First-principles data

Q: What does HSE06 on r2SCAN geometries give for an O atom (bonded to 3 Ga; 2.75 Å from the defect) at an O vacancy (charge +2; the missing O was bonded to 1 In and 2 Ga; nearest metals Ga at 2.1 Å, Ga at 2.3 Å, Ga at 2.5 Å, In at 2.9 Å and Ga at 2.9 Å) in amorphous In-Ga-Zn-O (In:Ga:Zn = 1:4:1) (remark: such values missed their lab check; a learned potential made the glass)?
A: The quadrupole coupling C_Q of ¹⁷O is 5.85 MHz.

Q: What does HSE06 on r2SCAN geometries give for an O atom (bonded to 1 In, 1 Ga and 1 Zn; 3.42 Å from the defect) at interstitial H (charge -1; as a hydroxyl; nearest metals Ga at 2.3 Å, Zn at 2.5 Å, Zn at 2.6 Å, In at 3.0 Å and Zn at 3.1 Å) in melt-quenched amorphous InGaZnO4 (quench rate 3 K/ps) (remark: such values missed their lab check; a learned potential made the glass; it may ionize in a larger cell; metals trap two of the electrons, and in HSE06 such forms are almost never as stable as charge +1)?
A: The quadrupole coupling C_Q of ¹⁷O is 4.74 MHz.

Q: What does HSE06 on r2SCAN geometries give for an O atom (bonded to 2 Ga and 1 Zn; 3.83 Å from the defect) at interstitial H (charge +1; as a hydroxyl; nearest metals Ga at 2.3 Å, Zn at 2.4 Å, Ga at 2.5 Å, Zn at 2.7 Å and Ga at 2.9 Å) in amorphous In-Ga-Zn-O (In:Ga:Zn = 1:2:1) (remark: such values missed their lab check; a learned potential made the glass; the sign means little, as η is near 1)?
A: The quadrupole coupling C_Q of ¹⁷O is 2.59 MHz.

Q: What does DFT (r2SCAN) give for an O atom (bonded to 1 In and 2 Ga; 2.48 Å from the defect) at interstitial H (charge -1; as H on metal; nearest metals Ga at 1.8 Å, In at 1.9 Å, In at 2.7 Å, Ga at 2.9 Å and Ga at 3.4 Å) in amorphous oxide of In and Ga in the atomic ratio 1:2 (remark: such values missed their lab check; a learned potential made the glass; usually not the lowest form at this charge)?
A: The quadrupole coupling C_Q of ¹⁷O is 3.98 MHz and the field-gradient asymmetry η is 0.55.

Q: What does HSE06 on r2SCAN geometries give for an O atom (bonded to 3 Ga; 3.67 Å from the defect) at interstitial H (charge +1; as a hydroxyl; nearest metals Ga at 2.4 Å, Ga at 2.5 Å, Ga at 2.7 Å, Ga at 3.1 Å and Ga at 3.3 Å) in Ga2O3 with an amorphous structure (remark: such values missed their lab check; a learned potential made the glass; includes a lasting rearrangement of the glass)?
A: The quadrupole coupling C_Q of ¹⁷O is -4.59 MHz.

Q: What does HSE06 on r2SCAN geometries give for an O atom (bonded to 2 In and 2 Zn; 2.73 Å from the defect) at an O vacancy holding two H (charge +2; as one H on metal and a hydroxyl; the missing O was bonded to 1 In, 1 Ga and 2 Zn; nearest metals In at 2.0 Å, Zn at 2.2 Å, Zn at 2.4 Å, Ga at 2.6 Å and Zn at 3.5 Å) in amorphous In-Ga-Zn-O (In:Ga:Zn = 1:1:2) (remark: such values missed their lab check; a learned potential made the glass; includes a lasting rearrangement of the glass)?
A: The quadrupole coupling C_Q of ¹⁷O is -1.91 MHz.

Q: What does DFT (r2SCAN) give for an O atom (bonded to 2 In and 2 Ga; 3.17 Å from the defect) at an O vacancy holding two H (charge +2; as one H on metal and a hydroxyl; the missing O was bonded to 4 In; nearest metals In at 2.1 Å, In at 2.2 Å, In at 2.3 Å, In at 2.6 Å and In at 3.6 Å) in amorphous oxide of In and Ga in the atomic ratio 2:1 (remark: such values missed their lab check; a learned potential made the glass)?
A: The quadrupole coupling C_Q of ¹⁷O is -1.94 MHz and the field-gradient asymmetry η is 0.41.

Q: What does DFT (r2SCAN) give for an O atom (bonded to 2 In and 1 Ga; 3.43 Å from the defect) at interstitial H (charge +1; as a hydroxyl; nearest metals Ga at 2.6 Å, In at 2.6 Å, Ga at 2.7 Å, In at 2.8 Å and In at 3.0 Å) in amorphous In-Ga-Zn oxide (In:Ga:Zn = 2:3:1) (remark: such values missed their lab check; a learned potential made the glass)?
A: The quadrupole coupling C_Q of ¹⁷O is 5.00 MHz and the field-gradient asymmetry η is 0.18.